DFT results

CrS2 (chromium disulfide) (space group R3m), two-dimensional crystal, layer number N = 1; LAK; electron affinity χ: 5.09 eV
NaFeGe2O6(110) surface (space group C2/c), t_film = 13.1 Å; DFT-LDA (remark: not the ground state); electron affinity χ: 5.88 eV